First-principles data

crystal & space group & case & functional & remark & energy of formation [eV] \\
\hline
CdHgSTe & I212121 & neutral Hg vacancy, 32-atom cell, from the pure elements & N12 & doubtful: it includes the strain energy of another functional's geometry & 1.88 \\
Ca6As3O2 & I4/mmm & neutral As vacancy (8-fold site), 33-atom cell, from the pure elements & HSE06 & doubtful: it includes the strain energy of another functional's geometry & 0.44 \\
Ag$_{3}$CuIn$_{8}$ & P422 & neutral silver vacancy (VAg) (site 3 of 3), 24-atom cell, μ$_{i}$ = μ$_{i}$(pure element) & HSE06 & doubtful: it includes the strain energy of another functional's geometry & 0.45 \\
InAl7PAs7 & Cm & neutral Al vacancy (site 1 of 5), 32-atom cell, from the pure elements & r²SCAN & - & 4.38 \\
La$_{3}$W$_{2}$N$_{6}$ & I4/mmm & neutral lanthanum vacancy (VLa) (9-fold site), 33-atom cell, μ$_{i}$ = μ$_{i}$(pure element) & r²SCAN & - & 3.62 \\
Mg$_{3}$CuAl$_{3}$Ge$_{2}$ & P31m & neutral germanium on the magnesium site (GeMg), 27-atom cell, μ$_{i}$ = μ$_{i}$(pure element) & HSE06 & doubtful: it includes the strain energy of another functional's geometry & 1.13 \\
La$_{5}$Ru$_{3}$Ga$_{2}$ & I2$_{1}$3 & neutral lanthanum vacancy (VLa) (16-fold site), 40-atom cell, μ$_{i}$ = μ$_{i}$(pure element) & PET-OMAD-S (machine-learned potential) & - & 2.87 \\
Ba$_{4}$Pd$_{3}$ & I$\bar{4}$3d & neutral barium vacancy (VBa), Ba-rich case, periodic cell with 28 atoms & PBEsol & - & 1.80 \\
Rb$_{3}$PtO$_{4}$ & I4/mmm & neutral rubidium vacancy (VRb) (4-fold site), 32-atom cell, μ$_{i}$ = μ$_{i}$(pure element) & BEEF-vdW & doubtful: it includes the strain energy of another functional's geometry & 2.59 \\
InGa$_{3}$AsSb$_{3}$ & Pmm2 & neutral indium vacancy (VIn), 32-atom cell, μ$_{i}$ = μ$_{i}$(pure element) & r2SCAN+rVV10+SOC & doubtful: it includes the strain energy of another functional's geometry & 2.43 \\
Mn$_{10}$Ge$_{3}$Si$_{3}$ & P$\bar{6}$2m & neutral manganese vacancy (VMn) (next to 3 Ge, 2 Mn and 3 Si), 32-atom cell, μ$_{i}$ = μ$_{i}$(pure element) & PBEsol & - & 0.91 \\
In$_{2}$GaN$_{3}$ & Cc & neutral oxygen in an interstitial position (O$_{\mathrm{i}}$), 36-atom cell, μ$_{i}$ = μ$_{i}$(pure element) & r2SCAN+rVV10 & - & 0.87 \\